Simulation summary

AMSET (on r2SCAN's bands) predicts that Sr7HfN6 [Pbcn] has a photodiode electron mobility μn of 53.6 cm²/(V s) and a photodiode hole mobility μh of 0.7 cm²/(V s).

r2SCAN+U+rVV10 gives Mn3(SeO3)4 [P-1] a modulus of rigidity (G) of 16 GPa and a Young's modulus E of 41 GPa.